Within harmonic transition-state theory on optB88-vdW//rev-vdW-DF2, the reaction SiHCl3* → SiHCl2* + Cl* on Si-terminated CoSi2(111) precovered with 4.0 (Cp) per nm² (1.49 nm² cell) (remark: the same calculation in rev-vdW-DF2 missed its lab check on clean surfaces' barriers; the layer has a lower arrangement that the search missed; the barrier may be too low, as DFT didn't follow the whole path) is found to have a log₁₀ of the forward rate constant k_f (s⁻¹) at 200 °C of -6.5, a log₁₀ of the forward rate constant k_f (s⁻¹) at 300 °C of -3.1, a log₁₀ of the forward rate constant k_f (s⁻¹) at 400 °C of -0.7 and a log10 of the unblocked reaction probability per gas-surface encounter at 300 °C (no blocking by the layer) of -14.2.
A Si atom (bonded to 1 O at 1.66 Å, 1 S at 2.13 Å and 2 Si at 2.29 to 2.31 Å; bonded to the added S; 0.8 Å into the Si from the Si/SiO2 interface at the channel's upper face) at a Si dangling bond (backed by two Si and one O) with added SH (charge 0; at the Si/SiO2 interface at the channel's upper face) in a stack of HfO2/SiO2 on Si(001) was studied in PBEsol ΔSCF on HSE06 geometries (remark: atoms' shifts narrowly missed their lab check; one small model of the interface; the frozen core made Si's shifts 12% too large in test molecules), where its Si 2p core-level shift relative to the same atom in the defect-free structure equals 0.27 eV, its initial-state term of ΔE_B(Si 2p) relative to the same atom in the defect-free model equals 0.40 eV and its screening part of the defect-induced Si 2p core-level shift (same atom, with vs. without the defect) equals -0.13 eV.